Simulation summary

* interstitial O near the interface of amorphous Al2O3 on bixbyite In2O3(001), 2.7 Å into the amorphous Al2O3 from interface 2, bonded to 1 Al + 1 In + 1 O at charge +2, bonded to 2 Al + 2 In at charge -2: HISS (remark: one site in one model; a metastable level in HSE06; the defect moves or rebonds away from this site; not converged with the cell's size; its depth differs with its charge; the same calculation in HSE06 missed its lab check) transition level above valence band of bixbyite In2O3 (0/-1) 3.28 eV